{"compound": "N-covered Al(100) at a coverage of 9.4 N atoms/nm², starting from the clean surface", "system": "1.27 nm² cell", "method": "r2SCAN+rVV10", "remark": "a rebuilt layer, which a real surface needn't reach; from a provisional projection", "mean ICOHP per N-Al bond, added N with 3 Al neighbors [eV]": -6.67, "ICOBI_avg (N–Al) for added N with 3 N–Al bonds": 0.82}